Computed values

Crystal; Symmetry; Theory; Result
ScOI; No. 59; HSE06+D3(BJ); calculated E_gap 3.21 eV
Ti8SiC3; No. 166; r2SCAN meta-GGA; mean atomic volume 14.8 Å3/atom